Simulation summary

Crystal, Space group, System, Functional, Remark, Result
Ti3NbO7N, Cm, "gap: HSE06, wavelength: 248, period: 100, width: 30, height: 150", "Meep, on r2SCAN with the gap of HSE06", -, wire-grid polarizer extinction ratio at 248 nm 42.0 dB; transmission of the wire grid at 248 nm 39 %
Sn2OIF, Cccm, "gap: HSE06, wavelength: 248, period: 100, width: 30, height: 150", "Meep, on r2SCAN with the gap of HSE06", -, wire-grid polarizer extinction ratio at 248 nm 44.9 dB; transmission of the wire grid at 248 nm 40 %
chalcopyrite lithium gallium ditelluride, -, "gap: G0W0, wavelength: 248, period: 100, width: 30, height: 150", "Meep, on r2SCAN+rVV10 with the gap of G₀W₀@r2SCAN", -, wire-grid polarizer extinction ratio at 248 nm 44.6 dB; transmission of the wire grid at 248 nm 38 %
wurtzite-derived zinc titanium nitride, -, "gap: HSE06, wavelength: 248, period: 100, width: 30, height: 150", an index that was given by hand, with an index that was given by hand, wire-grid polarizer extinction ratio at 248 nm 48.0 dB; transmission of the wire grid at 248 nm 42 %; film refractive index at 248 nm 2.73; k_film(248 nm) 1.50
NaInTe2, I4/mcm, -, "Meep, on r2SCAN+rVV10 with the gap of HSE06", -, wire-grid polarizer extinction ratio at 248 nm 40.8 dB; transmission of the wire grid at 248 nm 42 %
AgRhO2, P63/mmc, -, "Meep, on r2SCAN with the gap of HSE06", -, wire-grid polarizer extinction ratio at 248 nm 41.7 dB; transmission of the wire grid at 248 nm 41 %
Cd2Re2O7, Fd-3m, "gap: HSE06, wavelength: 248, period: 100, width: 30, height: 150", "Meep, on r2SCAN", -, wire-grid polarizer extinction ratio at 248 nm 19.5 dB; transmission of the wire grid at 248 nm 45 %
Cu4Si2SeS5, P1, -, "Meep, on r2SCAN with the gap of HSE06", a lower bound, wire-grid polarizer extinction ratio at 248 nm 66.1 dB